First-principles data

Formula	Symmetry	System	Functional	Lowest of the three local vibrational mode energies of B (host atoms fixed) [meV]	B vibrational energy ħω (middle of three modes, frozen host lattice) [meV]	Highest vibrational mode energy ħω of B (host atoms fixed) [meV]
Ni2Al3	P-3m1, No. 164	B bound to the Al vacancy, the lowest of the inequivalent Al sites, B next to 6 Ni and 6 Al	r²SCAN	22	35	35